crystal	space group	case	functional	remark	result
lead aluminum tantalum oxide (Pb2AlTaO6)	#225	-1% biaxial strain in the (001) plane	DFT (PBEsol)	without LO-TO splitting	top optical phonon 842 cm⁻¹
ordered Ge0.75Sn0.25	#160	-	DFT (PBEsol)	-	bulk modulus 58 GPa
Ga4Al2As5Sb	#156	-	HSE06 hybrid DFT	-	mean electron mass 0.14 electron masses
intermetallic La2PtAg	#123	-	PET-OMat-S (machine-learned potential)	-	volume 26.4 Å³ per atom
wurtsalt ZnZrN2	P3m1	-1.5% biaxial strain in the (0001) plane	PBEsol on HSE06 bands+SOC	-	electron mobility at 300 K (mean over directions) 17.51 cm²/(V s); electron mobility at 300 K (in the strained plane, on average) 22.37 cm²/(V s); electron mobility at 300 K (normal to the strained plane) 7.786 cm²/(V s); hole mobility at 300 K (mean over directions) 119.2 cm²/(V s); hole mobility at 300 K (in the strained plane, on average) 148.6 cm²/(V s); hole mobility at 300 K (normal to the strained plane) 60.19 cm²/(V s)
intermetallic MgScCu4	#216	-	OFR2	-	volume 14.1 Å³ per atom
YClIBr	#5	-	rVV10	-	volume 36.7 Å³ per atom
GeBi2S4	#166	-	rVV10	-	elastic constant C13 24.45 GPa; elastic constant C33 48.94 GPa; elastic constant C44 23.73 GPa; Poisson's ratio (Hill average) 0.247